Computed values

Formula	Symmetry	System	Theory	Remark	Result	measured
Cu2ScAlO4	P2/m, no. 10	neutral Sc_{Cu} (6-fold site), 32-atom simulation cell	PBEsol	-	mean radial displacement of the defect's first coordination shell (positive outward) 0.128 Å; displacement d_max of the most displaced host atom 0.180 Å	-
Sn2GeSiO8	C2/m, no. 12	neutral Ge_{Sn}, 36-atom simulation cell	PBEsol	-	calculated largest gap near E_F 1.285 eV; calculated HOMO-LUMO energy gap ΔE_HL 1.285 eV	-
KRbNO8Br	F222, no. 22	-	vdW-DF	doubtful: the average over energy may be far from the value at the Fermi level itself, and can even change the other way	DOS within ~0.4 eV of E_F 0.625 states/eV per atom	-
gold	-	(001) face, film thickness 10.2 Å	PBEsol	-	work function φ 5.2 eV	work function = 5.47 eV (fcc, single crystal, (001) face)
Cr3P	I-4, no. 82	Co_{Cr} (next to 12 Cr and 2 P), 4.17% Co doping	PBE	-	lattice parameter along the a axis 9.083 Å; lattice parameter c 4.480 Å; mean dopant–neighbour distance over the 14 closest atoms 2.653 Å	-
Rb2AgSb	Cmcm, no. 63	-	LDA	doubtful: it includes the strain energy of another functional's geometry	heat of formation -0.4 eV atom⁻¹	-
Li5AgCl6	P-3m1	Se substituting for Cl (site 2 of 3), 1 in 24	PBEsol	-	lattice parameter along the a axis 3.622 Å; lattice parameter c 18.05 Å; mean dopant–neighbour distance over the 6 closest atoms 2.618 Å; ΔV/V (per-atom volumes) 0.865 %	-
Sr2HfTiO6	I4/m	Ni substituting for Ti, 1 in 4	PBEsol	-	substitution energy 8.1 eV	-